DFT results

When a ferroelectric Pca2_1 ZrO2(111) film sandwiched between Ru(0001) electrodes under short-circuit conditions (6 cation planes thick, hcp Ru strained to fit the film, abrupt single-domain model, polarization counted from cubic fluorite, with 1/2 O added for each outermost cation at its top interface, polarized toward the top interface) is calculated with HSE06 band edges on the r²SCAN+rVV10 line-up (remark: this method missed its lab check), the electron barrier (interface that the polarization points away from) is 2.10 eV, the electron barrier (interface that the polarization points toward) is 2.63 eV, the hole barrier (interface that the polarization points away from) is 3.44 eV and the hole barrier (interface that the polarization points toward) is 2.91 eV.
When a ferroelectric Pca2_1 Hf0.5Zr0.5O2(001) film sandwiched between Mo(110) electrodes under short-circuit conditions (8-cation-plane ordered-alloy film, bcc Mo electrodes strained to the film's in-plane lattice, abrupt monodomain model, P referenced to cubic fluorite, top electrode's interfacial plane replaced by W, polarization directed toward the top interface) is calculated with PBEsol on r²SCAN+rVV10 geometries (remark: the same calculation in HSE06 missed its lab check), the electron barrier (interface that the polarization points away from) is 1.32 eV, the electron barrier (interface that the polarization points toward) is 1.73 eV, the hole barrier (interface that the polarization points away from) is 2.73 eV and the hole barrier (interface that the polarization points toward) is 2.32 eV.
We ran PBEsol with a finer k-mesh on r²SCAN+rVV10 geometries on a Pca2_1 Hf0.5Zr0.5O2(111) ferroelectric capacitor with Rh(111) electrodes under short-circuit boundary conditions (6 cation planes thick, ordered alloy, fcc Rh strained to fit the film, abrupt single-domain model, polarization counted from cubic fluorite, with 1/2 O removed for each outermost cation at its top interface, polarized away from the top interface) (remark: the same calculation in HSE06 missed its lab check) and found that its electron barrier (interface that the polarization points away from) is 1.53 eV, its electron barrier (interface that the polarization points toward) is 1.84 eV, its hole barrier (interface that the polarization points away from) is 2.47 eV and its hole barrier (interface that the polarization points toward) is 2.17 eV.
We ran TASK on r²SCAN+rVV10 geometries on a shorted capacitor of wurtzite Al0.67Sc0.33N (0001) on Al(111) and under Ru(0001) (8 cation planes thick, ordered alloy with zigzag chains of the rarer cation, fcc Al and hcp Ru strained to fit the film, abrupt single-domain model, polarized toward the top interface) (remark: the same calculation in HSE06 missed its lab check; an electrode reconstructed) and found that its electron barrier (interface that the polarization points away from) is 1.43 eV, its electron barrier (interface that the polarization points toward) is 2.24 eV, its hole barrier (interface that the polarization points away from) is 2.65 eV and its hole barrier (interface that the polarization points toward) is 1.85 eV.